Simulation summary

The band of the O-H stretch of weakly hydrogen-bonded OH bonded to Ga (one mode per cell) at the reacting site before the step O-H* + MoO2Cl2 → O-MoO2Cl* + HCl on a-InGaZnO₄ (6.9 OH/nm²) (1.2 nm² per periodic cell) was studied in r2SCAN+rVV10 (remark: one small patch, and a learned potential made the glass), where its average length of the bonds undergoing the stretching vibration equals 0.969 Å, its Cartesian force constant of the bonded pair projected onto the bond axis equals 47.1 eV/Å² and its hydrogen-bonding distance r(H···O) equals 2.21 Å.

The reaction Si-O + H2 → Si-H + H-O of one molecule with one Si-O bond in Si₃₀B₈O₇₂ glass (a borosilicate with cation ratio B:Si = 4:15) (at one 1.62 Å bond picked for a low transition state, with the attacked Si bonded to 4 O, and the leaving O to 1 B and 1 Si at an angle of 136° to the bond, in the product) was studied in r2SCAN+rVV10 (remark: the glass is a bond-switching model), where its Bader charge on the attacked Si atom equals 3.12 e, its Bader charge of the leaving oxygen equals -1.44 e, its Bader charge on the attacking H atom of the molecule equals -0.66 e and its q_Bader(transferred H) equals 0.64 e.